DFT results

rhombohedral CuZn6Be6SnS14 in R3 by r2SCANh → net spin moment 0.0 μB/atom
monoclinic NaMg16Zn15Te31F in Cm by HSEsol → net spin moment 0.0 μB/atom